First-principles data

MoRu (R-3m) by DFT-PBE => density of states within about 0.2 eV of the Fermi level 1.042 states/eV per atom, mean Fermi velocity 5.502 10⁵ m/s, Drude plasma energy (mean over directions) 8.482 eV, Drude plasma energy (in the basal plane) 9.012 eV, Drude plasma energy (along c) 7.307 eV, resistivity times mean free path, ρλ (mean over directions) 4.774 10⁻¹⁶ Ω m²